First-principles data

W(110) with a (2×1) overlayer of 0.5 ML O in threefold hollow sites, reaction Ru(tmm)(CO)3 → Ru(tmm)(CO)2* + CO* (Ru(tmm)(CO)3 = tricarbonyl(trimethylenemethane)ruthenium) at a full inhibitor layer of (dimethylamino)trimethylsilane (bound by SiMe3(NMe2) → SiC3H9* + C2H6N*; 1.2 per nm²), less one molecule per cell,, 1.70 nm² slab cell, gas phase at 10 Pa | transition-state theory on r²SCAN+rVV10 (remark: not checked against measurements; from a constrained structure, not a true saddle; other bonds change too; the product can fall back, so it assumes a further step that takes 1 s; the top may be a constrained point on the way into the layer; with estimated vibrations) | log10 of the net rate per site in s⁻¹, ignoring competing reactions (150 °C) -6.2 | log10 of the net rate per site in s⁻¹, ignoring competing reactions (250 °C) -8.0 | log10 of the net rate per site in s⁻¹, ignoring competing reactions (350 °C) -9.1
amorphous HfO₂ surface with an OH density of 6.7 nm⁻², reaction O-H* + HfCpCl3 → O-Hf(C5H5)Cl2* + HCl (HfCpCl3 = trichloro(cyclopentadienyl)hafnium) at a full inhibitor layer of butanethiol (bound by BuSH + OH* → C4H9S* + H2O; 3.3 per nm²), less one molecule per cell,, 1.19 nm² slab cell, gas phase at 10 Pa | transition-state theory on r²SCAN+rVV10 (remark: not checked against measurements; one patch of a glass that a learned potential made; with estimated vibrations) | Arrhenius activation energy of the reaction from the adsorbed state (250 °C) 0.89 eV | log10 of the prefactor of the reaction from the adsorbed state in s⁻¹ (250 °C) 13.1 | log10 of the rate constant of the reaction from the adsorbed state in s⁻¹ (250 °C) 4.5 | log10 of the reverse rate constant in s⁻¹ (250 °C) 11.0 | Arrhenius activation energy of desorption of the gaseous product (250 °C) 0.30 eV | log10 of the prefactor of desorption of the gaseous product in s⁻¹ (250 °C) 15.1
amorphous SiO2 with 4.1 OH per nm², reaction O-[C3H9Si]* + AlHMe2 → O-AlHMe* + [C3H9Si]Me (AlHMe2 = hydridodimethylaluminium) at a full inhibitor layer of (dimethylamino)trimethylsilane (bound by SiMe3(NMe2) + H* → SiC3H9* + C2H7N; 2.8 per nm²), 1.45 nm² cell | ωB97M-V//r²SCAN+rVV10 (remark: not checked against measurements; one patch of a glass that a learned potential made; the slab has a lower form) | transition-state energy (relative to the separated reactants) 0.52 eV | activation barrier (from the adsorbed state) 1.44 eV | reaction energy (from the separated reactants to the adsorbed products) -0.71 eV | reaction energy (from the separated reactants to the separated products) -1.09 eV
Cl/NH-terminated β-Si₃N₄(0001) (6.0 Cl nm⁻², 6.0 NH nm⁻²), reaction Cl* + HfCp(NMe2)3 → NMe2* + Hf(C5H5)Cl(NMe2)2 (HfCp(NMe2)3 = (cyclopentadienyl)tris(dimethylamido)hafnium), A = 1.50 nm² per cell | ωB97M-V//r²SCAN+rVV10 (remark: r2SCAN+rVV10 missed its lab check on barriers) | activation barrier (from the adsorbed state) 2.60 eV | transition-state energy (relative to the separated reactants) 1.87 eV
clean (100) surface of TiN, reaction Ru(cymene)(chd) → Ru(chd)* + cymene* (Ru(cymene)(chd) = (1,3-cyclohexadiene)(p-cymene)ruthenium) at a full inhibitor layer of butanethiol (bound by BuSH → C4H9S* + ½ H2; 5.6 per nm²), less one molecule per cell,, A = 1.78 nm² per cell | r²SCAN+rVV10 (remark: not checked against measurements; a surface atom is drawn up, over an unknown barrier; from a constrained structure, not a true saddle; its electronic state is in doubt; the reference layer relaxed to a lower form) | transition-state energy (relative to the separated reactants) 5.96 eV | activation barrier (from the adsorbed state) 6.64 eV | shift of the transition-state energy by the inhibitor (inhibited less uninhibited surface, each at its best site) 6.14 eV
bare Ru(0001), reaction Hf(OtBu)4 → Hf(OtBu)3* + OtBu* (Hf(OtBu)4 = tetrakis(tert-butoxo)hafnium) at a full inhibitor layer of (dimethylamino)trimethylsilane (bound by SiMe3(NMe2) → SiC5H14N* + ½ H2; 1.9 per nm²), 1.57 nm² cell, gas at 10 Pa | transition-state theory on rev-vdW-DF2//r²SCAN+rVV10 (remark: not checked against measurements; from a constrained structure, not a true saddle; the inhibitors move aside, over an unknown barrier; with estimated vibrations) | log10 of the rate constant of the reaction from the adsorbed state in s⁻¹ (250 °C) -19.3
bare a-Al₂O₃, reaction Ru(tmm)(CO)3 → Ru(tmm)(CO)2* + CO (Ru(tmm)(CO)3 = tricarbonyl(trimethylenemethane)ruthenium) at a full inhibitor layer of (dimethylamino)trimethylsilane (bound by SiMe3(NMe2) → SiC4H12N* + CH3*; 0.9 per nm²), 1.11 nm² slab cell, gas phase at 10 Pa | transition-state theory on ωB97M-V//r²SCAN+rVV10 (remark: not checked against measurements; an unconfirmed saddle; one patch of a glass that a learned potential made; with estimated vibrations) | Arrhenius activation energy of the reaction from the adsorbed state (250 °C) 1.41 eV | log10 of the rate constant of the reaction from the adsorbed state in s⁻¹ (250 °C) -0.7 | log10 of the reverse rate constant in s⁻¹ (250 °C) 9.4 | log10 of the reaction probability per collision (250 °C) -10.1
bare Cu(111), reaction Ru(tmm)(CO)3 → Ru(CO)3* + tmm* (Ru(tmm)(CO)3 = tricarbonyl(trimethylenemethane)ruthenium) at a full inhibitor layer of butanoic acid (bound by nPrCOOH → C4H7O2* + ½ H2; 6.1 per nm²), 1.48 nm² cell, gas at 10 Pa | transition-state theory on optB88-vdW//r²SCAN+rVV10 (remark: not checked against measurements; a surface atom is drawn up, over an unknown barrier; from a constrained structure, not a true saddle; its electronic state is in doubt; the inhibitors move aside, over an unknown barrier; with estimated vibrations) | Arrhenius activation energy of the reaction from the adsorbed state (250 °C) 3.34 eV | log10 of the rate constant of the reaction from the adsorbed state in s⁻¹ (250 °C) -18.9 | log10 of the reaction probability per collision (250 °C) -32.4
clean Mo(110), reaction Al(iBu)3 → Al(iBu)2* + iBu* (Al(iBu)3 = triisobutylaluminium) at a full inhibitor layer of butanethiol (bound by BuSH → C4H9S* + ½ H2; 5.9 per nm²), 1.54 nm² slab cell, gas phase at 10 Pa | transition-state theory on optB88-vdW//r²SCAN+rVV10 (remark: not checked against measurements; a surface atom is drawn up, over an unknown barrier; from a constrained structure, not a true saddle; its electronic state is in doubt; the inhibitors move aside, over an unknown barrier; with estimated vibrations) | log10 of the rate constant of the reaction from the adsorbed state in s⁻¹ (250 °C) -68.4
Si(100)-(2×1) surface with one NH₂ and one H per dimer and all NH₂ groups aligned on one side of the row, reaction Si-H* + MoO2Cl2 → Si-(MoO2Cl2·H)*, A = 1.18 nm² per cell | r²SCAN+rVV10 (remark: this method missed its lab check on barriers; an approximate top, which may be no true saddle) | activation barrier (from the adsorbed state) 1.00 eV | transition-state energy (relative to the separated reactants) -0.22 eV
amorphous MoO3 with 4.1 OH per nm² (a model of molybdenum's native oxide), carrying the product of O-H* + Ru(C6H6)(chd) → O-Ru(C6H6)(chd·H)*, reaction Ru(C6H6)(chd·H)* + H2 → RuH(C6H6)* + chd·H2, A = 1.46 nm² per cell | r²SCAN+rVV10 (remark: not checked against measurements; a lower path may exist; one patch of a glass that a learned potential made; the precursor's own reaction is doubtful) | activation barrier (from the adsorbed state) 1.60 eV | transition-state energy (relative to the separated reactants) 1.46 eV